SrHOI [C2/m], on the lattice of SrHOBr by r2SCAN -> bulk modulus K 47 GPa